Calculated properties

| compound | space group | case | functional | remark | top zone-centre optical mode [cm⁻¹] |
|---|---|---|---|---|---|
| tin tetrahydride (SnH₄) | C2/c, No. 15 | pressure: 1 GPa | PET-OMat-S+D3(BJ) (machine-learned potential) | without LO-TO splitting | 1882 |
| TiPdGe | P-62m, No. 189 | biaxially strained by +3.6% in the (0001) plane | r2SCAN meta-GGA | without LO-TO splitting | 247 |
| Li3NbO4 | I-42m | - | PET-OMat-S (machine-learned potential) | without LO-TO splitting | 788 |
| Ti₂Rh | I4/mmm, No. 139 | biaxially strained by -1.2% in the (001) plane | HISS | without LO-TO splitting | 386 |
| Be₂Sn₂PAs₃ | C2, No. 5 | biaxially strained by +3% in the (001) plane | DFT (PBEsol) | without LO-TO splitting | 513 |
| Mg₂CdHgZn₂Te₆ | P2, No. 3 | biaxially strained by -1.2% in the (001) plane | DFT (PBEsol) | without LO-TO splitting | 275 |
| CoNiZn2 | P4/mmm | - | r2SCAN meta-GGA | without LO-TO splitting | 291 |
| ZrNbMoCu | F-43m | - | MACE-MPA-0 (machine-learned potential) | without LO-TO splitting | 183 |
| SrGa2O4 | P21 | - | HSE06 hybrid DFT | without LO-TO splitting | 795 |
| Rb2PdF5 | P4/mmm | at 7.5 GPa | PET-MAD-S 1.6 (machine-learned potential) | without LO-TO splitting | 596 |
| InGa₄P₂As₃ | R3m, No. 160 | (0001)-plane biaxial strain: +2.4%, cell clamped out of plane | DFT (PBEsol) | without LO-TO splitting | 351 |
| Co₂Cu₂Al | I4/mmm, No. 139 | - | DFT (PBEsol) | without LO-TO splitting | 331 |
| MgZnPt2O6 | R3 | - | DFT (PBEsol) | without LO-TO splitting | 626 |
| Y2In2AlN5 | R-3m | - | r2SCAN meta-GGA | without LO-TO splitting | 643 |
| Ag₂CuSiS₄ | I-4, No. 82 | - | SevenNet-l3i5 (machine-learned potential) | without LO-TO splitting | 450 |
| LiLaNCl | R3m, No. 160 | - | PET-OMAD-S+D3(BJ) (machine-learned potential) | without LO-TO splitting | 567 |
| GaAl₂P₂As | I-4m2, No. 119 | - | PET-OMAD-S (machine-learned potential) | without LO-TO splitting | 430 |
| LaYBi2 | R-3m | +1% biaxial strain in the (10-10) plane, other dimensions held | MACE-MPA-0 (machine-learned potential) | without LO-TO splitting | 151 |
| HgZn2CdSSe3 | Cm | +1.5% biaxial strain in the (001) plane, other dimensions held | HSE06 hybrid DFT | without LO-TO splitting | 257 |
| HfSnO₄ | I4₁/amd, No. 141 | - | DFT (PBEsol) | without LO-TO splitting | 838 |
| Hf₄AsC₂S | P-6m2, No. 187 | - | MACE-MPA-0 (machine-learned potential) | without LO-TO splitting | 424 |
| strontium thioaluminate (SrAl₂S₄) | I422, No. 97 | biaxially strained by -0.8% in the (110) plane | DFT (PBEsol) | without LO-TO splitting | 512 |
| HfTa2C3 | P-3m1 | - | r2SCAN meta-GGA | without LO-TO splitting | 710 |
| Pb4MgS4Se | R-3m | - | MACE-MPA-0 (machine-learned potential) | without LO-TO splitting | 274 |